| formula | symmetry | system | theory | remark | result |
|---|---|---|---|---|---|
| LuRuIrGa₂ | I-4m2 | - | r2SCAN meta-GGA | - | ρ0 × λ (∥ c) 55.69 10⁻¹⁶ Ω m² |
| Mg₂AuZn₃ | R-3m | - | DFT (PBEsol) | - | ρ0 × λ (∥ c) 12.54 10⁻¹⁶ Ω m² |
| Y₂LaNi | P4mm | - | DFT (PBEsol) | doubtful | ρ0 × λ (∥ c) 17.48 10⁻¹⁶ Ω m² |
| TiCuPt | P6₃/mmc | - | r2SCAN meta-GGA | - | ρ0 × λ (∥ c) 6.211 10⁻¹⁶ Ω m² |
| YPtGe₃ | I4mm | - | DFT (PBEsol) | - | ρ0 × λ (∥ c) 40.80 10⁻¹⁶ Ω m² |
| Au2PdSn | R3m | - | DFT (PBEsol) | - | ρ0 × λ (∥ c) 10.28 10⁻¹⁶ Ω m² |
| TaZn | P4/mmm | - | WC | - | ρ0 × λ (∥ c) 22.55 10⁻¹⁶ Ω m² |
| V₂In | I4/mmm | ε_[001] = +1.5%, uniaxial | DFT (PBEsol) | - | ρ0 × λ (∥ c) 50.13 10⁻¹⁶ Ω m²; strain energy Es 1.825 meV per atom; uniaxial normal stress (compression negative) 2.421 GPa |
| La₂ScCu | P4mm | - | N12 | - | ρ0 × λ (∥ c) 18.39 10⁻¹⁶ Ω m² |
| SrCuGe | P-6m2 | - | DFT (PBEsol) | doubtful: two programs disagree under PBEsol | ρ0 × λ (∥ c) 33.56 10⁻¹⁶ Ω m² |
| RuCu3 | P-6m2 | - | r2SCAN meta-GGA | - | ρ0 × λ (∥ c) 12.50 10⁻¹⁶ Ω m² |
| LaAuSi | I-4m2 | - | r2SCAN meta-GGA | doubtful | ρ0 × λ (∥ c) 50.30 10⁻¹⁶ Ω m² |
| Ti₄Pt | R-3m | - | DFT (PBEsol) | - | ρ0 × λ (∥ c) 10.90 10⁻¹⁶ Ω m²; ν (Hill average) 0.317; isotropic aggregate VP 5.346 km s⁻¹; polycrystalline transverse sound velocity 2.770 km s⁻¹; θD^el 369.4 K |
| Pt₄BP | P4/mmm | - | r2SCAN meta-GGA | - | ρ0 × λ (∥ c) 7.149 10⁻¹⁶ Ω m² |
| Ti2TaNb3 | P3m1 | - | r2SCAN meta-GGA | - | ρ0 × λ (∥ c) 6.745 10⁻¹⁶ Ω m² |
| Sr2MgZnN | P4/mmm | - | r2SCAN meta-GGA | - | ρ0 × λ (∥ c) 22.37 10⁻¹⁶ Ω m² |